According to HSE06 ΔSCF on r²SCAN geometries, the Ir(Ga) defect in IGZO [No. 10] (Ga and Zn ordered in rows, charge +2, atom: Zn with 5 O at 1.94 to 2.29 Å, 3.4 Å from the defect) (remark: such values missed their lab check, which had only other elements) has a change in zinc 2p binding energy from its perfect-crystal value of 0.93 eV.